DFT results

According to HSE06, the (10$\bar{1}$1) facet of hexagonal HfNi$_{6}$Ge$_{6}$ (space group #191) (3.8 Å film) (remark: doubtful: it includes the strain energy of another functional's geometry) has a surface energy γ of 1.5 J/m2.
According to LDA, the (110) facet of cubic TaNbVW (space group #216) (11.2 Å film) (remark: doubtful: it includes the strain energy of another functional's geometry) has a surface energy γ of 2.8 J/m2.
According to HISS, NbK2RbO4 (100) (space group I-42m, #121) (14.8 Å thick layer) (remark: doubtful: it includes the strain energy of another functional's geometry) has a surface energy γ of 0.4 J/m2.
At the r²SCAN level, the (110) facet of cubic IrRhZnGa (space group #216) (8.5 Å film) shows a surface energy γ of 2.0 J/m2.
At the HSE06 level, the (100) facet of tetragonal ordered Hf$_{0.5}$Zr$_{0.5}$NbSi (space group #107) (7.6 Å film) (remark: doubtful: it includes the strain energy of another functional's geometry) shows a surface energy γ of 2.6 J/m2.
At the HSE06 level, the (11$\bar{2}$0) facet of trigonal SrBeSbH (space group #156) (12.6 Å film) shows a surface energy γ of 0.7 J/m2.
According to PBEsol, the (101) facet of tetragonal La$_{4}$YGa$_{5}$ (space group #123) (7.2 Å film) has a surface energy γ of 1.1 J/m2.
According to LDA, the (010) facet of monoclinic Sc$_{4}$FeGa (space group #15) (11.5 Å film) (remark: doubtful: it includes the strain energy of another functional's geometry) has a surface energy γ of 1.0 J/m2.
At the r2SCAN+SOC level, the (11$\bar{2}$0) facet of rhombohedral Sc$_{2}$SiSe (space group #166) (3.8 Å film) shows a surface energy γ of 1.1 J/m2.
At the LDA level, the (0001) facet of rhombohedral IrPt$_{3}$Sb$_{8}$ (space group #148) (11.2 Å film) (remark: doubtful: it includes the strain energy of another functional's geometry) shows a surface energy γ of 1.2 J/m2.
At the HSE06 level, the (100) surface of La2Ir2Cu (space group Immm) (6.4 Å film) (remark: doubtful: it includes the strain energy of another functional's geometry) shows a surface energy γ of 1.2 J/m2.
At the r²SCAN level, the (010) facet of monoclinic HgTl$_{2}$SnI$_{4}$ (space group #12) (11.6 Å film) shows a surface energy γ of 0.2 J/m2.